Calculated properties

Compound & Symmetry & System & Functional & Remark & Result \\
\hline
Al1 In3 Se6 & Cm, no. 8 & bismuth replacing selenium (Bi(Se)) (site 2 of 6), sublattice concentration 1/18 & PET-OMat-S (machine-learned potential) & doubtful: it includes the strain energy of another functional's geometry & ΔE_sub 1.35 eV \\
Cu1 Ga1 Se3 Zn1(010) slab & Cm, no. 8 & film thickness 4.0 Å & HSE06 hybrid DFT & - & theoretical lowest direct band-gap energy E_dir 2.647 eV \\
Ga5 Ti3 & Pmmm, no. 47 & neutral vacancy on the gallium sublattice (V(Ga)) (site 4 of 4), periodic cell with 32 atoms & r2SCAN+SOC & - & density of states N(E) averaged over approximately EF ± 0.4 eV 0.532 states/eV per atom \\
Ir3Cu2 & R-3m & (10-11) surface, 4.6 Å film & r2SCAN+SOC & doubtful: the cells may differ in a second way, such as a distortion that only some of them made, so their differences needn't come from the stated change & work function φ 5.11 eV \\